r2SCAN-D4//ωB97X-D3(BJ) gives gaseous Mo(C6H6)(CO)⁻ (doublet, anion of: (benzene)(carbonyl)molybdenum) an Eel(quartet) − Eel(doublet) of 0.23 eV.
RPBE-D3//r2SCAN+rVV10 gives HF on substrate-free graphene (coverage 0.77 × 10¹⁴ cm⁻², molecular state) (remark: not checked against measurements) a ΔE_ads (negative means binding) of -0.16 eV.
RPBE//rev-vdW-DF2 predicts that the surface reaction TiCpCl3(ads) + AlI3(ads) → TiCpCl2(ads) + AlClI3(ads) on Al-terminated Al3Ti(110) (remark: this method puts whole depositions too far uphill; a bond is so stretched that an adsorbate may be little more than its pieces) has a reaction energy for separately adsorbed reactants and products of 0.34 eV.
r2SCAN+rVV10 gives the etch step (*Si)2(*SiH)Ge(OH) + H2O(g) → (*Si)2Ge(OH)2 + *SiH2 (H2O breaking the Ge-Si dimer bond) on Si0.5Ge0.5(100)-(2×1):H (one H per dimer atom) (Ge site with initial bond lengths Ge-O 1.81 Å and Ge-Si 2.40, 2.42, 2.46 Å, breaking the 2.46 Å bond, 1.22 nm² cell) (remark: one random arrangement of the alloy) a zero-point vibrational energy (ZPVE) correction to the barrier height from the adsorbed state of -0.03 eV, a ΔZPE (separated reactants → TS) of 0.05 eV, a ΔZPE for reactant adsorption of 0.08 eV and a ΔE_ZPE for forming the product from the separated reactants of 0.00 eV.
rev-vdW-DF2 predicts that the Si-terminated MoSi2(10-11) slab (hexagonal bulk structure) with MoO2I2 adsorbed (remark: this method missed its lab check on binding energies) has a harmonic Gibbs free energy of adsorption at 10 Pa and 200 °C of -2.13 eV, a harmonic Gibbs free energy of adsorption at 10 Pa and 300 °C of -1.83 eV and a harmonic Gibbs free energy of adsorption at 10 Pa and 400 °C of -1.53 eV.
DFT (LDA) predicts that wurtzite GaN doped with 25% In on the cation sites (zero stress, one Ga36In12N48 special quasirandom structure (SQS), single-domain) (remark: not checked against measurements) has an e33 of 0.95 C/m², an e31 of -0.52 C/m², an e15 of -0.36 C/m² and an effective thin-film piezoelectric coefficient e31,f of -0.80 C/m².
HSE06 on r2SCAN geometries predicts that an In atom (bonded to 5 O; 3.90 Å from the defect) at an O vacancy holding two H (charge 0; as two H on metals; the missing O was bonded to 1 In, 1 Ga and 2 Zn; nearest metals Ga at 1.9 Å, Zn at 2.2 Å, In at 2.4 Å, Zn at 2.5 Å and Ga at 3.5 Å) in InGaZnO4 (amorphous, quench rate = 3 K/ps) (remark: such values missed their lab check, which had only other elements; a learned potential made the glass) has a ¹¹⁵In quadrupolar coupling constant C_Q of -235 MHz.
ωB97M-V//ωB97X-D3(BJ) gives the dissociation of MoCl(CO)⁺ into MoCl⁺ and CO in the gas phase (remark: not checked against measurements) a fragmentation energy at 0 K of 1.39 eV.